Calculated properties

compound	space group	system	functional	remark	result	experiment
ZrGeSi2O8	P2/m	-	PBE	-	average Zr-site bond length (6 nearest neighbors) 2.074 angstrom	-
Sb2Te3	-	sheet, +1.6% uniaxial strain along a shortest lattice vector, other dimensions held	LDA	-	electron affinity (EA) 4.5 eV	-
δ3-MoN	-	-	AM05	-	density of states within about 0.4 eV of the Fermi energy 0.389 states/eV per atom	-
hexagonal LaPrCl6	P-6, hexagonal	-	r2SCAN	-	largest on-site spin moment 1.854 Bohr magnetons	-
TaRuN2	P-6	-	PET-MAD-S 1.6 (machine-learned potential)	-	volume per atom 11 Å3/atom	-
Ga2Al4N3Sb3	P3m1	at 2 GPa	r2SCAN+rVV10	-	calculated band gap 0.0 eV	-
L12 ScPt3	Pm-3m	-	PBEsol	-	mass per unit volume 16.96 g/cm^3; avg. NN distance rNN 2.794 angstrom; lattice constant a 3.951 angstrom; average Sc-site bond length (12 nearest neighbors) 2.794 angstrom	a = 3.958 Å (ordered Cu3Au type)
rhombohedral Sc2O3	R3m, rhombohedral	-1.2% uniaxial strain along [11-20]	PBEsol	-	direction-averaged hole mass mh (harmonic mean) 0.955 m0; energy relative to the unstrained structure 0.813 meV per atom; uniaxial stress (tension positive) -1.740 GPa	-
Na3ScAs2	Cmmm	-	PBEsol	-	largest Na–ligand distance in the first coordination shell 2.954 angstrom	-
Si2N2O	Cmc21	+2% uniaxial strain along [100], other dimensions held	PET-MAD-S 1.6+D3(BJ) (machine-learned potential)	without LO-TO splitting	highest optical phonon frequency at Γ 1029 1/cm	-
monoclinic HfWV2S8	P2/m, monoclinic	-	PBE	-	density of states within about 0.4 eV of the Fermi energy 0.652 states/eV per atom	-
tetragonal Li2MnF6	P4_2/mnm, tetragonal	-2.4% biaxial strain in the (001) plane	r2SCAN+rVV10	-	calculated band gap 3.2 eV	-